Computed values

Task: estimate the r²SCAN result for the Ru (10-11) grain boundary with C segregated to interstitial sites 2 and 3.
Answer: segregation energy per defect -0.44 eV, boundary energy -0.51 J/m², excess volume 0.908 Å and specific resistance 0.887 fΩ m²

Q: What does PET-MAD (a learned potential) give for a Σ9(221) boundary in copper with carbon occupying interstice 3 in a simulation cell 3 times the base size?
A: The segregation energy per defect is -0.49 eV and the excess volume is 0.302 Å.

Q: What does LDA (VASP, on a learned potential's structure, mesh ang: 32) give for a Ru (10-13) GB with C segregated to interstices 1 and 3 and O to interstice 2?
A: The segregation energy per defect is -0.84 eV.

Task: estimate the r²SCAN result for a Σ5 (210) grain boundary in copper with sulfur replacing the host atom at the spacious site.
Answer: segregation energy per defect -1.26 eV, boundary energy -0.41 J/m², excess volume 1.35 Å and specific resistance 0.849 fΩ m²

Q: What does r²SCAN give for a Σ5(310) Mo GB with O_i at site 3?
A: The segregation energy per defect is -2.23 eV, the boundary energy is -0.44 J/m², the excess volume is 0.603 Å and the specific resistance is 1.223 fΩ m².

Task: estimate the r²SCAN (our DFT code, on a learned potential's structure, grain ang: 16, mesh ang: 40) result for a Σ3(112) grain boundary in W with Si for its tight atom.
Answer: segregation energy per defect -0.38 eV and boundary energy 0.35 J/m²

Task: estimate the r²SCAN (our DFT code, on a learned potential's structure, cutoff ev: 700, mesh ang: 32) result for a Σ11(332) copper grain boundary with carbon occupying interstice 1 and oxygen replacing the host atom at the spacious site.
Answer: segregation energy per defect -0.95 eV

Q: What does r²SCAN (VASP, on a learned potential's structure, cutoff ev: 450, mesh ang: 32) give for a Σ11(113) GB in Ir with interstitial H at site 1?
A: The segregation energy per defect is -0.42 eV and the boundary energy is 0.0400 J/m².